Relaxed structures from a DFT study of ZrCp(NMe2)3 adsorbed on hydroxylated β-Ga2O3(010), with 5.8 terminal OH and 5.8 bridging OH per nm²

They can include metastable forms and reference structures, such as a clean host or a free molecule. Learned potentials proposed many of the starting structures, and made any amorphous part.

A slab (C11Ga48H55N3O88Zr), relaxed in r2SCAN+rVV10 with the first 64 atoms held:
206
Lattice="11.595 0 0 -2.9132 11.8541 0 0 0 36" pbc="T T F"
H 0.086 2.013 5
H 5.877 2.017 5.003
H 3.481 5.823 5.08
H 9.279 5.826 5.08
H 0.776 6.104 5.14
H 6.575 6.106 5.142
H 3.143 9.469 5.338
H 8.938 9.467 5.337
O 2.661 6.245 5.365
O 8.458 6.245 5.366
O -0.102 5.953 5.536
O 5.697 5.956 5.538
O 2.764 10.25 5.752
O 8.56 10.249 5.751
O -0.211 1.915 5.909
O 5.583 1.913 5.912
H -0.789 7.461 6.334
H 5.008 7.463 6.335
H 4.661 0.448 6.402
H 10.461 0.448 6.402
H -1.98 11.414 6.382
H 3.818 11.414 6.382
H 4.384 3.201 6.571
H 10.173 3.206 6.567
Ga 0.117 4.928 7.009
Ga 5.914 4.929 7.009
Ga 2.827 6.977 6.999
Ga 8.624 6.977 7
O 1.466 0.061 7.066
O 7.263 0.061 7.067
O -1.32 7.886 7.054
O 4.476 7.888 7.054
O 1.3 11.826 7.138
O 7.098 11.827 7.137
O 1.547 3.789 7.156
O 7.344 3.789 7.156
O 4.306 3.982 7.152
O 10.102 3.982 7.155
O 1.374 8.075 7.207
O 7.172 8.075 7.207
Ga 1.709 9.922 7.244
Ga 7.506 9.922 7.244
Ga 1.116 1.959 7.26
Ga 6.912 1.959 7.261
Ga 2.921 4.041 8.534
Ga 8.717 4.042 8.535
Ga 4.236 1.048 8.644
Ga 10.034 1.049 8.644
O 2.686 2.036 8.598
O 8.483 2.036 8.598
O 0.06 5.902 8.586
O 5.857 5.903 8.587
O 2.857 5.961 8.554
O 8.654 5.961 8.554
Ga -0.029 7.827 8.558
Ga 5.768 7.827 8.558
O 0.17 9.835 8.603
O 5.967 9.835 8.604
Ga -1.381 10.825 8.586
Ga 4.416 10.825 8.587
O 2.834 9.941 8.747
O 8.632 9.941 8.747
O 0.025 1.931 8.768
O 5.823 1.93 8.769
O 4.152 3.974 10.04
O 9.948 3.982 10.049
O -1.294 7.881 10.04
O 4.506 7.889 10.041
O 1.539 3.843 10.131
O 7.338 3.849 10.136
Ga -0.034 4.84 10.07
Ga 5.76 4.839 10.07
Ga 2.9 7.012 10.061
Ga 8.694 7.004 10.072
O 1.33 8.018 10.14
O 7.129 8.019 10.141
O 4.279 0.048 10.19
O 10.07 0.049 10.19
Ga 1.327 1.865 10.22
Ga 7.127 1.87 10.223
Ga 1.548 9.995 10.216
Ga 7.349 9.995 10.215
O -1.402 11.811 10.157
O 4.395 11.815 10.157
Ga 2.985 4.035 11.553
Ga 8.783 4.044 11.564
O 0.051 5.906 11.571
O 5.847 5.911 11.566
O 2.816 5.956 11.566
O 8.614 5.963 11.592
Ga -0.129 7.823 11.564
Ga 5.673 7.826 11.57
Ga 4.356 1.061 11.738
Ga 10.146 1.058 11.741
O 0.17 1.911 11.745
O 5.972 1.921 11.747
O 2.778 2.05 11.655
O 8.573 2.062 11.663
O 0.092 9.803 11.651
O 5.887 9.805 11.657
Ga -1.479 10.813 11.716
Ga 4.318 10.816 11.712
O 2.707 9.941 11.755
O 8.502 9.944 11.752
O 4.302 4.003 12.973
O 10.088 4.008 13.002
O 4.379 7.85 13.025
O -1.412 7.855 13.022
O 1.64 3.897 13.149
Ga 0.088 4.882 13.083
Ga 5.878 4.909 13.089
Ga 2.796 6.955 13.098
Ga 8.597 6.97 13.13
O 7.432 3.921 13.178
O 7.037 7.947 13.163
O 1.25 7.952 13.164
Ga 1.447 9.96 13.243
Ga 7.237 9.951 13.243
O 4.278 0.032 13.265
O 10.055 0.027 13.268
Ga 1.415 1.895 13.255
Ga 7.204 1.907 13.266
O -1.431 11.825 13.268
O 4.357 11.834 13.26
Ga 3.233 3.988 14.501
Ga 9.009 4.001 14.52
Ga -0.29 7.844 14.527
O 0.025 1.976 14.64
O 2.789 2.165 14.633
O 8.584 2.171 14.631
O 0.102 5.943 14.602
O 2.832 5.87 14.611
O 5.889 5.962 14.626
Ga 5.476 7.83 14.554
O 0.048 9.692 14.589
O 5.824 9.674 14.609
O 5.817 1.985 14.66
O 8.665 5.902 14.667
O 8.539 9.886 14.746
Ga 4.213 1.03 14.831
Ga 10.011 1.033 14.829
O 2.748 9.897 14.793
Ga -1.402 10.796 14.811
Ga 4.401 10.816 14.801
H 5.76 2.765 15.245
H 0.001 2.734 15.25
H 5.402 5.396 15.303
H -0.356 5.457 15.328
H 3.349 6.38 15.3
H 9.196 6.396 15.355
H 8.012 10.306 15.468
H 2.211 10.38 15.479
O 4.557 4.106 15.827
O 10.315 4.056 15.885
O -1.303 7.516 16.046
O 4.245 7.569 15.995
H 3.629 8.316 15.992
H 7.305 7.653 16.236
O 1.542 11.821 16.272
O 7.353 11.852 16.289
O -1.225 11.526 16.444
O 4.612 11.646 16.384
H -1.684 8.299 16.454
H 0.868 0.089 16.737
H 6.716 0.235 16.67
H 1.662 4.436 16.729
H 4.185 4.477 16.67
H 0.676 11.662 16.689
H 6.48 11.717 16.698
H 9.992 4.11 16.788
H 7.315 5.189 16.774
H 1.698 6.172 17.06
C 7.042 7.825 17.301
H 6.454 8.743 17.354
C 1.855 5.194 17.513
H 1.897 8.585 17.481
H 4.248 9.893 17.701
H 3.16 2.945 17.843
C 7.13 5.497 17.817
H 8.005 8.007 17.806
N 6.339 6.708 17.875
N 3.189 5.054 18.073
H 6.62 4.678 18.327
H 1.076 5.038 18.276
H 8.116 5.633 18.294
C 2.554 8.586 18.341
C 3.784 9.273 18.455
C 3.316 3.705 18.623
Zr 4.392 6.74 18.624
H 4.305 3.556 19.055
H 2.565 3.517 19.403
C 2.293 7.944 19.576
H 1.427 7.34 19.806
C 4.289 9.046 19.753
H 5.218 9.431 20.15
N 5.046 5.758 20.329
H 7.052 6.376 20.286
C 3.363 8.233 20.448
H 3.087 5.201 20.869
C 6.337 5.917 20.966
H 6.741 4.948 21.297
C 4.098 5.217 21.28
H 3.465 7.886 21.464
H 4.358 4.187 21.566
H 6.266 6.553 21.864
H 4.071 5.809 22.209
